First-principles data

| Formula | Space group | Method | Real part of the dielectric function at 633 nm | Imaginary part of the relative permittivity at 633 nm |
|---|---|---|---|---|
| Au4MgCa | P6/mmm | r2SCAN meta-GGA | -8.8 | 9.0 |
| Ru5Zr2HfB2 | P4/mbm | r2SCAN meta-GGA | 16 | 19 |
| Au3AgCa4 | Pmm2 | r2SCAN meta-GGA | -5.4 | 8.6 |
| Rh5TiMg2B2 | P4/mbm | r2SCAN meta-GGA | 6.8 | 17 |
| Sn3Ta12As | Pmmm | r2SCAN meta-GGA | 4.8 | 28 |
| Sc6AsN2S3 | C2/m | r2SCAN meta-GGA | 3.3 | 5.4 |
| AlGaZn3 | P63mc | r2SCAN meta-GGA | -53 | 19 |
| PdPt2Sb | P4/mmm | r2SCAN meta-GGA | 24 | 33 |
| CaTaNbIr2 | I-4m2 | r2SCAN meta-GGA | 5.3 | 13 |
| SnAuHo | P63mc | r2SCAN meta-GGA | 22 | 29 |
| GaTa2Zr | Cmcm | r2SCAN meta-GGA | -0.73 | 17 |
| Cu4ZrHf2Ge4 | Immm | r2SCAN meta-GGA | 12 | 18 |
| Pd2Y2Ge3 | Cmcm | r2SCAN meta-GGA | 8.4 | 18 |
| Al6AgCa2 | C2/m | r2SCAN meta-GGA | -9.3 | 28 |
| PrNi2 | Fd-3m | r2SCAN meta-GGA | 2.0 | 27 |
| Ag3CuY2 | P4mm | r2SCAN meta-GGA | 3.0 | 17 |
| GaPd4Y2Si3 | P-4m2 | r2SCAN meta-GGA | -4.2 | 12 |
| AgY2Sb4 | P-4m2 | r2SCAN+rVV10 | -0.45 | 9.8 |
| Pd5Zr | Cmmm | r2SCAN meta-GGA | 9.5 | 26 |
| Pt3PdBa8 | R-3m | r2SCAN+rVV10 | -0.78 | 7.2 |
| TiFePtAl | F-43m | r2SCAN meta-GGA | 8.3 | 20 |
| BiIn2Y | P4/mmm | r2SCAN+rVV10 | -15 | 22 |
| Zn16Ca6N | Im-3m | r2SCAN meta-GGA | -13 | 21 |
| GaAl5 | Cmmm | r2SCAN meta-GGA | -62 | 37 |